| Formula | Symmetry | Method | Volumetric mass density [g/cm³] | Decomposition energy (negative if stable) [meV atom⁻¹] | E_coh [eV atom⁻¹] |
|---|---|---|---|---|---|
| Sr3Ge2B6O16 | P-1 | r²SCAN | 4.10 | -9 | 6.20 |
| CuGaOSe | P21/c | r²SCAN | 5.39 | 100 | 4.03 |